Calculated properties

Within EAM (force field), NiAg7 (I4/mmm) is found to have a bulk modulus of 111 GPa.
ScCo5 (P6/mmm) was studied in DFT-r2SCAN (remark: doubtful: it includes the strain energy of another functional's geometry), where its energy of formation equals -0.11 eV/atom.